HSE predicts that TiRhP (No. 62) has a formation enthalpy of -1.39 eV per atom.
GGA-PBEsol predicts that MgZrNi2 (P4/mmm) (P4/mmm order with 67% unlike pairs) has a volume of 14.8 Å3/atom.
EV93 gives Sr4ZnO5 (No. 79) (on the lattice of Ca4ZnO5) a calculated minimum direct energy gap of 3.743 eV.
PET-OMAD-S (machine-learned potential) gives Ca3Cu2Be2P4 (No. 164) a bulk modulus B0 of 79 GPa.
N12-SX predicts that CaSnCl6 (No. 149) has a calculated band gap Eg of 3.95 eV.
LDA predicts that Pb2In2S3Po2 (No. 164) has a formation enthalpy of -0.40 eV per atom.
GGA-PBEsol gives Ti3HfCN3 (No. 123) a N(E) within ~0.2 eV of EF of 0.374 states/eV per atom.
LDA predicts that Ba3RuSb2O6 (No. 164) has a N(E) within ~0.4 eV of EF of 0.382 states/eV per atom.
HSE12s gives hexagonal WC (P-6m2) (+3% uniaxial strain along [11-20]) a N(E) within ~0.2 eV of EF of 0.094 states/eV per atom, a strain energy per atom of 19.61 meV/atom and a uniaxial stress (tension positive) of 19.34 GPa.
r²SCAN gives Hf4ZnC3 (No. 194) a volume of 14.4 Å3/atom.
GGA-PBEsol predicts that Na3CrO4 (I-42m) has a N(E) within ~0.2 eV of EF of 0.525 states/eV per atom, a spin polarization around the Fermi energy of 100 % and a highest spin moment of any atom of 0.885 μB.
HSEsol gives Fe4Ir2GaSi (No. 115) a magnetic moment per atom of 1.56 Bohr magnetons per atom.
r²SCAN predicts that ZnMn2CrO6 (No. 146) (+1.5% biaxial strain in the (0001) plane) has a lattice parameter a of 5.064 Å, a c-axis length of 13.36 Å, a theoretical density of 5.429 g/cc, a mean NN distance of 1.951 Å, a shortest Mn nearest-neighbour distance of 1.932 Å and a largest Mn–ligand distance in the first coordination shell of 2.031 Å.
rev-vdW-DF2 predicts that Ti2SnPtS8 (P3m1) (-1.6% biaxial strain in the (0001) plane) has a volume of 19.8 Å3/atom.
r2SCAN+SOC predicts that Ti2NbCo6Ni3 (No. 160) has a N(E) within ~0.4 eV of EF of 0.943 states/eV per atom.
GGA-PBEsol gives HfNbCGe (No. 164) a formation enthalpy of -0.77 eV per atom.
rev-vdW-DF2 gives cassiterite (SnO2) a calculated minimum direct energy gap of 1.113 eV. Measurements on it find a band gap of 3.5 eV (rutile).
GGA-PBEsol gives USSe (No. 62) (+1% uniaxial strain along [100]) a largest Se–ligand distance in the first coordination shell of 3.570 Å and an average strain perpendicular to the loading direction of -0.330 %.
WC predicts that RuPdSb (No. 216) (remark: doubtful: it includes the strain energy of another functional's geometry) has a formation enthalpy of 0.12 eV per atom.
vdW-DF3-opt1 gives Ti2MoRh (No. 221) a N(E) within ~0.4 eV of EF of 0.755 states/eV per atom and a ΔE vs. Fm-3m order of 1.757 meV/atom.
LAK gives CoAl6Ge2 (No. 189) (P-62m order with 42% unlike pairs) (remark: doubtful: it includes the strain energy of another functional's geometry) a relative energy vs. the P-62m ordering with 50% heteroatomic pairs of 165.0 meV/atom.
GGA-PBEsol gives HoSb2O4Cl (No. 123) a formation enthalpy of -2.04 eV per atom.
WC predicts that Li8SnGeO8 (No. 38) has an average electron effective mass of 0.56 m_0.
TASK gives C10H4Br2N4S4 (No. 14) (at 3 GPa) a directional harmonic mean hole mass ⟨1/mh*⟩⁻¹ of 1.134 m_0.